DFT results

[transition-state theory on r2SCAN+rVV10] a-SiO2 with a surface OH coverage of 4.1 per nm², reaction O-[C3H9Si]* + Hf(NEtMe)4 → O-Hf(NEtMe)3* + [C3H9Si]NEtMe (Hf(NEtMe)4 = tetrakis(ethylmethylamido)hafnium) at a full inhibitor layer of (dimethylamino)trimethylsilane (bound by SiMe3(NMe2) + H* → SiC3H9* + C2H7N; 2.8 per nm²), less one molecule per cell,, 1.45 nm² surface unit cell, gas-phase pressure of 10 Pa (remark: not checked against measurements; one patch of a glass that a learned potential made; the slab has a lower form; with estimated vibrations): lg(A/s⁻¹) for the forward reaction of the adsorbed reactant, T = 250 °C = 8.7, log k (base 10, k in s⁻¹) for the surface reaction from the adsorbed state at 250 °C = -12.9
[GGA-PBEsol] Ce-substituted HfO2 with the tetragonal P42/nmc structure and an Ce cation fraction of 6.25%, zero stress, one Hf30Ce2O64 special quasirandom structure (SQS) (remark: not checked against measurements): mean electronic dielectric constant = 5.37
[HSE] α′-Ag3In in Pm-3m, geometry optimized at the r²SCAN level: mean Fermi velocity vF = 15.2 ×10⁵ m/s
[rev-vdW-DF2] cyclo[CCCH2CH2CHCHCH2CH]* + O* → cyclo[CCCH2CH2CCHCH2CH]* + OH* on Ru(0001) (remark: this method missed its lab check): barrier height from the separately adsorbed reactants = 1.42 eV
[r2SCAN+rVV10] clean surface of InGaZnO4 in the amorphous phase, N atom (in C6H18N3Ti; bonded to 2 C and Ti, and to Zn of the surface; one of 2 alike) of reacted Ti(NMe2)4 (split into C6H18N3Ti (on O and Zn) and C2H6N (on Ga)), θ = 0.86 nm⁻² (remark: one small patch, and a learned potential made the glass; other products may be lower): N–C bond length = 1.48 angstrom, N–Ti bond length = 2.03 angstrom, r(N_ads–Zn_surf) = 2.07 angstrom, height above the topmost non-hydrogen atom of the adsorbate-free surface = 0.5 angstrom
[DFT-LDA] polar orthorhombic (Pca21) HfO2 with Y on 12.5% of the cation sites and compensating vacancies on 3.12% of the O sites, stress-free, one quasi-random Hf28Y4O62 cell: ⟨ε^S⟩, static relative permittivity = 22.7, static dielectric constant for E ∥ a (long axis), clamped cell = 19.7, εb at fixed strain (static) = 23.0, static dielectric tensor component ε33 at fixed strain, with 3 along the polar axis c = 25.5
[HSE] monoclinic HfO2 in P21/c, Ag on Hf's site, net spin 1 μB at charge +2 and 0 μB at charge +1, in a metastable form at charge +1: mass-weighted structural difference ΔQ = (Σ mi ΔR_i²)^½ between charge states +2 and +1 = 2.97 amu^½ Å, largest atom displacement on changing charge state, +2/+1 = 0.13 angstrom
[PBE0-D3(BJ)//ωB97X-D3(BJ)] abstraction reaction SiH2Cl2 + SiCl3 → SiH2Cl + SiCl4 in the gas phase: ΔrH(298 K) = 6.8 kJ/mol
[PBE0-D3(BJ)//ωB97X-D3(BJ)] gas-phase dissociative ionization e⁻ + RuMeF3 → RuF3⁺ + CH3 + 2 e⁻ (remark: not checked against measurements; a ground state's spin is unsure): 0 K thermochemical threshold energy = 12.65 eV
[HSE06 ΔSCF on r2SCAN+rVV10 geometries] Si(100)-(2×1), with one H on each dimer atom, In atom (in Cl3In; bonded to 3 Cl, and to Si of the surface) of reacted InCl3 (inserted into a surface Si-Si bond), coverage 0.85 per nm² (remark: not checked against measurements; other products may be lower): In 3d5/2 binding energy shift relative to In bonded to 3 Cl in gas-phase InCl3 = -3.69 eV
[a collision-limit estimate on ωB97M-V//PBE0-D3(BJ)] the gas-phase reaction In(OEt) → In + OEt (remark: not checked against measurements; spin-orbit coupling is treated only roughly): maximum possible log10 k∞ at 200 °C, k∞ in s⁻¹ = -19.5, maximum possible log10 k∞ at 300 °C, k∞ in s⁻¹ = -13.2, maximum possible log10 k∞ at 400 °C, k∞ in s⁻¹ = -8.7
[PBEsol + transition-state theory with r2SCAN vibrations] orthorhombic HfSi2 (hafnium silicide) in Cmcm, 0.2 atomic percent excess hafnium (remark: the same calculation in r2SCAN missed its lab check on diffusion in compounds; a lower path may exist): Ea(Hf, ∥ c, 300 °C) for net transport, non-tracer = 1.88 eV, log₁₀ of the c-axis Hf diffusivity for net mass transport (not the tracer diffusivity) in cm²/s at 100 °C = -31.2, log₁₀ of the c-axis Hf diffusivity for net mass transport (not the tracer diffusivity) in cm²/s at 300 °C = -22.3, log₁₀ of the c-axis Hf diffusivity for net mass transport (not the tracer diffusivity) in cm²/s at 400 °C = -19.9
[r2SCAN with HSE06 band edges + a polaron self-interaction correction] α-Al2O3 in R-3c, strontium-for-aluminum substitution (remark: the host's gap may be too narrow; this method missed its lab check): ε(-1/0) − Ev = 2.16 eV, Ec − ε(-1/0) = 5.95 eV
[PBE0-D3(BJ)//ωB97X-D3(BJ)] the gas-phase dissociation Ru(cod)(CO) → Ru(CO) + cod, cod: 1,5-cyclooctadiene (remark: not checked against measurements): ΔE_diss(0 K) = 2.73 eV
[r2SCAN on HSE06 geometries] hexagonal GaN, cobalt interstitial, charge +1, spin 1, about C3v symmetry, nucleus: Ga with 4 N at 1.94 to 1.95 Å, 4.06 Å from the atom with the most spin, mean of 3 alike (remark: the isotropic part lacks core polarization; in a test radical the isotropic part was over 25% off the all-electron value): ⁶⁹Ga isotropic hyperfine coupling = 53.0 MHz, axial hyperfine coupling constant b of ⁶⁹Ga (with A∥ = a + 2b) = 2.72 MHz
[LAK + Landauer transport] asymmetric 40.5° grain boundary (5 -14 3)/(-5 -13 6) (Σ23) in fcc Ir (remark: the same calculation in r2SCAN missed its lab check): AR = 0.716 fΩ m², ⟨R⟩ for electrons impinging from the (5 -14 3) grain = 59.2 %, ⟨R⟩ for electrons impinging from the (-5 -13 6) grain = 58.5 %, Landauer conductance divided by cross-sectional area = 0.8219 ×10¹⁵ S/m²